Simulation summary

Ra4CaHf5O15 [R-3m]
functional: HSE
computed band gap with spin-orbit coupling: 5.09 eV

Ba3Ho4O9 [R32]
functional: r2SCAN+rVV10
bulk modulus: 119 GPa

Ba4CoO6(11-20) surface [R-3c], without spin polarization
functional: r2SCAN+rVV10
work function: 2.63 eV

CuBeGaSe3 [Cm]
functional: HSE
formation energy: -0.71 eV per atom

MgCdGe2As4 [I-4], H at an interstitial site (H_i)
functional: r2SCAN+rVV10, against HSE06's band edges
defect's deepest level, from the nearer band edge: 0.21 eV
defect's donor level, below the conduction-band bottom: 0.21 eV
defect's acceptor level, above the valence-band top: 0.91 eV
formation energy of interstitial H⁺ at the valence-band top: 0.92 eV

rhombohedral BiAlO3(0001) surface
functional: r2SCAN+rVV10
surface energy: 1.45 J/m²

BaAg2S2 [P-3m1]
functional: r²SCAN
bulk modulus: 56 GPa

BeAl2SiN4 [Pc], (210) surface
functional: r2SCAN+rVV10
semilocal ionisation energy: 6.48 eV
semilocal electron affinity: 0.78 eV

ScB12 [Fm-3m]
functional: GGA-PBEsol
formation energy: -0.22 eV per atom

TmIn3 [Pm-3m]
functional: r²SCAN
remark: 4f moments left out
magnetic moment: 0.00 μB per atom

Nb8Zn [I4/mmm]
functional: r²SCAN
bulk modulus: 170 GPa

Cu5Ag3 [P4/mmm]
functional: r²SCAN
magnetic moment: 0.00 μB per atom

Zr2TiN [R-3m]
functional: r²SCAN
volume: 17.0 Å³ per atom

α-Cu3V2O8(011) surface
functional: the study of adsorption in HSE06+D4 (starting from r2SCAN's structures)
adsorption energy of H2O by HSE06+D4: -0.80 eV

YVO4 [I41/amd], (100) surface, against: water
functional: r²SCAN
semilocal ionisation energy: 7.94 eV
semilocal electron affinity: 4.60 eV

Cd7Pb2(0001) surface [R-3m]
functional: r²SCAN
surface energy: 0.40 J/m²